crystal & symmetry & method & remark & ΔEf [eV/atom] \\
\hline
Ti3AgTe6 & R-3 & PET-OMat-S (machine-learned potential) & doubtful: it relaxed to a cell whose proportions differ from the given one's by over 8% & -0.61 \\